First-principles data

Q: What does GGA-PBE give for CoNi₄Si₁₀ (R-3m, #166) (ε_[0001] = +0.75%, uniaxial)?
A: The lattice constant a is 3.825 Å, the lattice constant c is 47.26 Å, the density is 4.779 g/cm³, the mean distance to the nearest neighbour is 2.331 Å, the shortest distance from Ni to its first shell of neighbours is 2.337 Å and the longest distance from Ni to its first shell of neighbours is 2.405 Å.